Simulation summary

a-In-Ga-Zn-O (In:Ga:Zn = 1:3:6) containing an H_i defect (Δμ = 0 relative to ½H$_2$, E$_F$ = CBM, sample 7 with 154 atoms) was studied in DD-PBE0 (remark: a learned potential made the glass; not checked against measurements; includes a lasting rearrangement of the glass), where its E$_{form}$ at the most stable site (OH beside 2 trapped e⁻, q = -1) equals -0.51 eV.
the gas-phase dissociative electron attachment e⁻ + ZrCl3(acac) → ZrCl2(acac) + Cl⁻ (acac: acetylacetonato) was studied in ωB97M-V//ωB97X-D3(BJ) (remark: not checked against measurements), where its thermochemical reaction threshold ΔE(0 K) equals 0.73 eV.
Within transition-state theory on optB88-vdW//r²SCAN+rVV10 (no better than guessing on published processes), the initial uptake of MoCl5 after the inhibitor acetone (100 Pa; a full layer wherever it stays) on Mo(110) (clean) vs. a-SiO$_2$ (4.1 OH nm⁻²) (at 10 Pa precursor) (remark: r2SCAN+rVV10 missed its lab check on sticking probabilities; first steps on ideal surfaces, not a film's selectivity; one patch of a glass that a learned potential made; the limits are for a further step that takes 1 s or no time; the slab has a lower form; this approach missed its lab check on selectivity; uptake on Mo(110) is rough; uptake on SiO2 may be too low) is found to have a log10 uptake-rate ratio, Mo(110) over SiO$_2$, at 250 °C (lower bound) of -3.6, a log10 uptake-rate ratio, Mo(110) over SiO$_2$, at 400 °C (lower bound) of -6.5, a log10 uptake-rate ratio, Mo(110) over SiO$_2$, at 550 °C (lower bound) of -7.9, an upper bound on log10 of the uptake-rate ratio, Mo(110) to SiO$_2$, at 250 °C of 0.0, an upper bound on log10 of the uptake-rate ratio, Mo(110) to SiO$_2$, at 400 °C of 0.4 and an upper bound on log10 of the uptake-rate ratio, Mo(110) to SiO$_2$, at 550 °C of 1.0.
The hydrogen-boron pair (H$_{i}$–B$_{Si}$) in low quartz (SiO$_2$) (charge +1, spin 1/2, about C1 symmetry, nucleus: O with 1 B at 1.48 Å and 1 Si at 1.71 Å, with the most spin) was studied in HSE06 (remark: HSE06, which gave the structure, may spread the hole too far), where its smallest-magnitude principal value of the ¹⁷O hyperfine tensor equals 52.5 MHz, its intermediate-magnitude principal value of the ¹⁷O hyperfine tensor equals 52.6 MHz, its ¹⁷O principal hyperfine coupling constant (largest in magnitude) equals -240 MHz and its core spin-polarisation contribution to A$_{iso}$(¹⁷O) equals 81.8 MHz.